Simulation summary

Compound  Space group  Functional  Result
cobalt(II) metasilicate orthopyroxene  -  r²SCAN+U shifted to the HSE06 gap  refractive index along the a axis at 589 nm 1.79; b-axis refractive index at 589 nm 1.78; refractive index along the c axis at 589 nm 1.78
Ru2LaSb2  I4/mmm  r2SCAN  mean Bader atomic volume of lanthanum 23.0 Å3; mean Bader atomic volume of ruthenium 20.3 Å3; mean Bader atomic volume of antimony 23.3 Å3
Ti8CO3  C2/m  r2SCAN  resistivity–mean free path product along the worst axis 23.6 ×10⁻¹⁶ Ω m²
Sr2NiAs3  Fmmm  r2SCAN  L* 72; redness (a*) -4; CIELAB b* (+ yellow, − blue) -2; C* (CIELAB color) 5